Simulation summary

Formula; Space group; Case; Theory; Remark; Result
In7BP6As2; Pm; -; DFT (PBE); doubtful: the gap is so narrow that the bands may be crossed or inverted; calculated band gap 0.05 eV
Ni6GaSi2; P-62m; -; DFT (PBEsol); -; average DOS within approximately ±0.2 eV of the Fermi level 0.562 states/eV per atom
Ga2Al2B3As7; I-4m2; -; DFT (PBEsol); doubtful; "average electronic part of the relative permittivity 12.55; orientationally averaged refractive index in the long-wavelength limit 3.542"
Ga2AlAs3; Imm2; (001) in-plane biaxial strain of -0.75%; r2SCAN meta-GGA; -; volume 22.6 Å^3/atom
Mg3Sc; Pm-3m; -; PBE+U; -; volume 23.1 Å^3/atom
CdSnS2; P4/nmm; -; rev-vdW-DF2; -; "calculated density 4.150 g/cm3; mean nearest-neighbour (NN) spacing 2.664 Å; lattice parameter along the a axis 4.986 Å; lattice parameter c 9.506 Å; average distance from the S site to its 4 nearest neighbors 2.664 Å"
ordered Ge0.5Sn0.5N; R-3m; at 2.5 GPa; DFT-LDA; -; calculated band gap 0.00 eV
HfNbO4; R-3m; -; DFT (PBE); -; enthalpy of formation -3.01 eV/atom